Computed values

amorphous In-Ga-Zn oxide (In:Ga:Zn = 4:2:3), O atom (bonded to 2 In, 1 Ga and 1 Zn at 1.88 to 2.31 Å), defect-free, quenched sample 3
functional: HSE06 on r2SCAN geometries
remark: such values missed their lab check; a learned potential made the glass
nuclear quadrupole coupling constant C_Q of ¹⁷O: 2.57 MHz

O + Ge system (two neutral atoms in free space), for the lowest-energy unrestricted determinant found
functional: scalar-relativistic LDA
remark: unlike r2SCAN's
N<sub>α</sub> − N<sub>β</sub> at R = 0.5 Å: 0.00